With PET-MAD-S 1.6 (machine-learned potential), we obtain for Ti<sub>4</sub>NbGe<sub>3</sub> in I4/mcm a C<sub>44</sub> of 38.33 GPa, a Hill-averaged Poisson ratio of 0.285, a polycrystalline longitudinal elastic wave velocity v<sub>l</sub> of 5.662 km s⁻¹, a speed of sound (shear waves, polycrystal) of 3.105 km s⁻¹ and a θ<sub>D</sub> from the mean sound velocity of 407.4 K.
With AM05, we obtain for LiSrBi in P4/nmm a C<sub>44</sub> of 22.41 GPa, a Hill-averaged Poisson ratio of 0.205, a polycrystalline longitudinal elastic wave velocity v<sub>l</sub> of 3.212 km s⁻¹, a speed of sound (shear waves, polycrystal) of 1.956 km s⁻¹ and a θ<sub>D</sub> from the mean sound velocity of 209.2 K.
With DFT (PBEsol), we obtain for Pb<sub>4</sub>SnS<sub>5</sub> in I4/m a C<sub>44</sub> of 19.75 GPa, a Hill-averaged Poisson ratio of 0.267, a polycrystalline longitudinal elastic wave velocity v<sub>l</sub> of 3.785 km s⁻¹, a speed of sound (shear waves, polycrystal) of 2.134 km s⁻¹ and a θ<sub>D</sub> from the mean sound velocity of 240.7 K.
With PET-MAD-S 1.6 (machine-learned potential), we obtain for BaAuAgGe<sub>2</sub> in I-4m2 a C<sub>44</sub> of 41.80 GPa, a Hill-averaged Poisson ratio of 0.290, a polycrystalline longitudinal elastic wave velocity v<sub>l</sub> of 3.583 km s⁻¹, a speed of sound (shear waves, polycrystal) of 1.948 km s⁻¹ and a θ<sub>D</sub> from the mean sound velocity of 228.8 K.
Calculations on Cs<sub>2</sub>PdH<sub>4</sub> in I4/mmm with SevenNet-l3i5 (machine-learned potential) yield a C<sub>44</sub> of 3.32 GPa, a Hill-averaged Poisson ratio of 0.322, a polycrystalline longitudinal elastic wave velocity v<sub>l</sub> of 2.138 km s⁻¹, a speed of sound (shear waves, polycrystal) of 1.096 km s⁻¹ and a θ<sub>D</sub> from the mean sound velocity of 122.6 K.
Calculations on FeIr<sub>4</sub>Zn in P4/mmm with DFT (r2SCAN) (remark: not the ground state; doubtful) yield a C<sub>44</sub> of 108.5 GPa, a Hill-averaged Poisson ratio of 0.300, a polycrystalline longitudinal elastic wave velocity v<sub>l</sub> of 4.811 km s⁻¹, a speed of sound (shear waves, polycrystal) of 2.571 km s⁻¹ and a θ<sub>D</sub> from the mean sound velocity of 356.0 K.
With MACE-MPA-0 (machine-learned potential), we obtain for La<sub>2</sub>PtAl in R3m a C<sub>44</sub> of 23.60 GPa, a Hill-averaged Poisson ratio of 0.307, a polycrystalline longitudinal elastic wave velocity v<sub>l</sub> of 3.132 km s⁻¹, a speed of sound (shear waves, polycrystal) of 1.652 km s⁻¹ and a θ<sub>D</sub> from the mean sound velocity of 187.2 K.
With MACE-MPA-0 (machine-learned potential), we obtain for MnFe<sub>4</sub>Ni<sub>5</sub> in P4/m a C<sub>44</sub> of 122.7 GPa, a Hill-averaged Poisson ratio of 0.277, a polycrystalline longitudinal elastic wave velocity v<sub>l</sub> of 5.905 km s⁻¹, a speed of sound (shear waves, polycrystal) of 3.282 km s⁻¹ and a θ<sub>D</sub> from the mean sound velocity of 482.8 K.
With SevenNet-0 (machine-learned potential), we obtain for Al<sub>2</sub>SnTe in I-42d a C<sub>44</sub> of 14.70 GPa, a maximum zone-centre phonon frequency ω<sub>max</sub> of the modelled cell of 292.4 cm-1, a Hill-averaged Poisson ratio of 0.366, a polycrystalline longitudinal elastic wave velocity v<sub>l</sub> of 3.748 km s⁻¹, a speed of sound (shear waves, polycrystal) of 1.721 km s⁻¹ and a θ<sub>D</sub> from the mean sound velocity of 183.4 K.
With DFT (PBEsol), we obtain for Ag<sub>2</sub>ZnSnS<sub>4</sub> in I-42m a C<sub>44</sub> of 25.70 GPa, a Hill-averaged Poisson ratio of 0.371, a polycrystalline longitudinal elastic wave velocity v<sub>l</sub> of 4.300 km s⁻¹, a speed of sound (shear waves, polycrystal) of 1.949 km s⁻¹ and a θ<sub>D</sub> from the mean sound velocity of 232.6 K.
With PET-OMat-S (machine-learned potential), we obtain for CaMnRuSi<sub>2</sub> in I-4m2 a C<sub>44</sub> of 69.29 GPa, a Hill-averaged Poisson ratio of 0.258, a polycrystalline longitudinal elastic wave velocity v<sub>l</sub> of 6.079 km s⁻¹, a speed of sound (shear waves, polycrystal) of 3.474 km s⁻¹ and a θ<sub>D</sub> from the mean sound velocity of 449.4 K.
Calculations on Ca2Cu2AsSb in P-6m2 with MACE-MPA-0 (machine-learned potential) yield a C<sub>44</sub> of 34.95 GPa, a Hill-averaged Poisson ratio of 0.247, a polycrystalline longitudinal elastic wave velocity v<sub>l</sub> of 4.494 km s⁻¹, a speed of sound (shear waves, polycrystal) of 2.607 km s⁻¹ and a θ<sub>D</sub> from the mean sound velocity of 307.1 K.